Computed values

Formula	Space group	System	Theory	Remark	Defect formation enthalpy ΔHf [eV]
Sr3Ir4Sn4	I-42m	neutral Sn vacancy, 33-atom cell, from the pure elements	vdW-DF-C09	doubtful: it includes the strain energy of another functional's geometry	3.43
tetragonal Cu1 Hf4 Zn3	No. 123	neutral copper on the hafnium site (14-fold site), 32-atom cell, from the pure elements	vdW-DF2	doubtful: it includes the strain energy of another functional's geometry	0.01
triclinic Hf4 Sc3 Zr4	No. 2	neutral hafnium vacancy defect (next to 2 Hf, 5 Sc and 5 Zr), 44-atom cell, from the pure elements	HSE06	doubtful: it includes the strain energy of another functional's geometry	2.02
monoclinic Ca1 Cu4 In8	No. 12	neutral indium vacancy defect (site 2 of 4), 26-atom cell, from the pure elements	HSE06	doubtful: it includes the strain energy of another functional's geometry	0.27
tetragonal As2 In4 P1 Sb1	No. 111	neutral antimony on the arsenic site, 32-atom cell, from the pure elements	r2SCAN+SOC	doubtful: it includes the strain energy of another functional's geometry	0.38
tetragonal Fe7 Ga1	No. 139	neutral iron vacancy defect (site 3 of 3), 32-atom cell, Ga-rich	r2SCAN	-	1.71
monoclinic In6 N2 P3 Sb1	No. 6	neutral nitrogen vacancy defect (site 2 of 2), 24-atom cell, from the pure elements	r2SCAN	-	0.84
monoclinic Cu2 Ge1 S3 Te1 Zn1	No. 8	neutral zinc on the tellurium site, 32-atom cell, from the pure elements	r2SCAN+SOC	doubtful: it includes the strain energy of another functional's geometry	1.70
orthorhombic Mg1 Pt4 Sc1 Si2	No. 38	neutral scandium on the platinum site (site 1 of 2), 24-atom cell, from the pure elements	r2SCAN+SOC	doubtful: it includes the strain energy of another functional's geometry	0.95
monoclinic C3 Cr1 Ta1 Ti1	No. 8	neutral tantalum vacancy defect (site 2 of 2), 24-atom cell, from the pure elements	PBEsol	-	5.68
ZrNi4Cu	F-43m	neutral Ni vacancy, 24-atom cell, from the pure elements	LDA	doubtful: it includes the strain energy of another functional's geometry	2.05
trigonal As1 C1 N1 Ti3	No. 164	neutral nitrogen on the arsenic site, 48-atom cell, from the pure elements	BEEF-vdW	doubtful: it includes the strain energy of another functional's geometry	0.43
tetragonal Nb1 Pt6 Sn1	No. 123	neutral tin vacancy defect, 32-atom cell, from the pure elements	MS-B86bl	doubtful: it includes the strain energy of another functional's geometry	1.06
MgGa2Te4	R-3m	neutral Mg-on-Te antisite (4-fold site), 28-atom cell, from the pure elements	PET-OMat-S+D3(BJ) (machine-learned potential)	-	1.87
NaLuPd6O8	Pm-3	neutral Pd interstitial, 32-atom cell, from the pure elements	r2SCAN	-	4.27
tetragonal Hf2 Mg2 Ti1	No. 139	neutral hafnium vacancy defect, 25-atom cell, from the pure elements	HSE06	doubtful: it includes the strain energy of another functional's geometry	2.04
Zn6InGa8	R-3	neutral Ga vacancy (next to 6 Ga, 1 In and 3 Zn), 30-atom cell, from the pure elements	PBEsol	-	0.24
cubic Pd1 Pt1 Zr6	No. 200	neutral palladium on the zirconium site, 32-atom cell, from the pure elements	r2SCAN+rVV10	-	-0.83
trigonal Ge1 S1 Se7 Sn3	No. 156	neutral selenium vacancy defect (site 3 of 7), 48-atom cell, from the pure elements	optB88-vdW	doubtful: it includes the strain energy of another functional's geometry	0.44
Zn2PBr	I-42d	neutral H interstitial, 32-atom cell, from the pure elements	HSE06	doubtful: it includes the strain energy of another functional's geometry	2.00
rhombohedral Al2 In1 N3	No. 146	neutral nitrogen vacancy defect (site 4 of 4), 24-atom cell, from the pure elements	PBEsol	doubtful	5.52
cubic Fe2 Mg1	No. 227	neutral iron vacancy defect, 24-atom cell, Mg-rich	PBEsol	-	1.77
cubic Co1 Ga3 Sc1	No. 221	neutral gallium vacancy defect (14-fold site), 30-atom cell, from the pure elements	r2SCAN	-	0.74
monoclinic Al1 Ga4 In1 Sb6	No. 3	neutral antimony vacancy defect (next to 1 Al, 2 Ga and 1 In), 24-atom cell, from the pure elements	PBEsol+D3	doubtful: it includes the strain energy of another functional's geometry	2.54
tetragonal Cd2 Ge1 Se4	No. 82	neutral cadmium interstitial, 35-atom cell, from the pure elements	LDA	doubtful: it includes the strain energy of another functional's geometry	0.77
InAl2As3	Cmc21	neutral Al-on-As antisite (next to 2 Al and 2 In), 36-atom cell, from the pure elements	HSE06	doubtful: it includes the strain energy of another functional's geometry	3.76
tetragonal Al1 Hf1 Pt5	No. 123	neutral aluminum interstitial, 28-atom cell, from the pure elements	r2SCAN+SOC	doubtful: it includes the strain energy of another functional's geometry	-2.27
trigonal N2 Ti1 W1	No. 156	neutral titanium on the tungsten site (site 1 of 2), 32-atom cell, from the pure elements	OFR2	doubtful: it includes the strain energy of another functional's geometry	-2.37
In8As3Sb5	R3m	neutral In vacancy (site 2 of 8), 48-atom cell, from the pure elements	PBEsol	-	1.93
cubic Ga2 O1 Sc6	No. 225	neutral scandium on the gallium site, 36-atom cell, from the pure elements	HSE06	doubtful: it includes the strain energy of another functional's geometry	2.03
hexagonal Ba1 Ir1	No. 194	neutral iridium vacancy defect (site 1 of 2), 32-atom cell, Ir-rich	MS0	doubtful: it includes the strain energy of another functional's geometry	1.50
tetragonal Al2 Ca1 Zn4	No. 139	neutral zinc vacancy defect, 28-atom cell, from the pure elements	AM05	doubtful: it includes the strain energy of another functional's geometry	0.32